DFT results

## Co substituting for Ru at the Σ3 (111)[1-10] symmetric tilt grain boundary in CsCl-type RuAl, 1.62 solute atoms per nm²
GGA-PBEsol results
remark: not checked against measurements
segregation energy relative to the equivalent site in bulk RuAl (negative if bound), most stable site: -0.14 eV